formula & system & method & remark & number of Bader electrons that the electrode gains from the defect & Bader charge of the N atom [e] \\
\hline
N at O's lattice site in an m-HfO$_{2}$(010) stack between TiN(001) electrodes, excess O 7.5 nm⁻² & 1.5 Å from the outermost atomic plane of the electrode at interface 1, coordinated by 1 Hf and 1 Ti, 9.4×10¹³ cm⁻² & LAK & one site in one model & -0.43 & -1.48 \\